Q: What does HSE06 ΔSCF on r²SCAN+rVV10 geometries give for an Al atom (in C4H10AlO; bonded to O and C, and to 3 O of the surface) of the adsorbed product of the step O-H* + AlMe2(OiPr) → O-AlMe(OiPr)* + CH4 on ZrO2(001) (monoclinic, hydroxylated, bridging OH at 7.5 nm⁻²) (adsorbate coverage of 0.93 per nm²) (remark: its lab check passed, but had no case like this; its calibration, in a metal, may not carry over; the product may have lower forms)?
A: The core-level Al 2p3/2 binding energy (from the vacuum level of the adsorbate-free surface, calibrated to one measured line) is 78.32 eV.